First-principles data

* intermediate of the gas-phase ligand exchange MnCp2 + AlH3 → MnHCp + AlH2Cp, sextet, with both the old and the new bonds: ωB97X-D3(BJ) Mn-C bond length (bond that breaks during the reaction) 2.40 angstrom, Mn–C Mayer BO (bond cleaved in the reaction) 0.75, Al-H bond length (bond that breaks during the reaction) 1.66 angstrom, Al–H Mayer BO (bond cleaved in the reaction) 0.55, manganese–hydrogen distance for the bond that the reaction forms 1.80 angstrom, Mayer bond order of the new Mn–H bond made by the reaction 0.43